Simulation summary

DFT-r2SCAN gives La$_{8}$Ag$_{2}$C (C2/m, No. 12) a V/N of 31.8 Å^3/atom.

DFT-r2SCAN predicts that V$_{4}$GePN$_{2}$ (P$\bar{6}$m2, No. 187) has a V/N of 11.4 Å^3/atom.

r2SCAN+rVV10 gives NHS$_{7}$ (Pnma, No. 62) a V/N of 21.5 Å^3/atom.

r2SCAN+rVV10 gives Cs3Rb(O2)4 (I-42m) a V/N of 23.2 Å^3/atom.

DFT-r2SCAN predicts that V2IrSi2 (P4/mbm) has a V/N of 13.8 Å^3/atom.

DFT-r2SCAN gives YCoRuSi2 (I-4m2) a V/N of 15.5 Å^3/atom.

DFT-r2SCAN gives Sc2Zn (Cmcm) a V/N of 20.5 Å^3/atom.

DFT-r2SCAN gives BaSr$_{3}$Au$_{3}$ (Cmcm, No. 63) a V/N of 37.4 Å^3/atom.